Computed values

* Ti₃Fe₅RuSi₃ in Imm2, No. 44: RPA@r2SCAN TiFe₂Si–TiRu₂Si mixing energy (Fm3̄m endmembers as reference) 22.49 meV/atom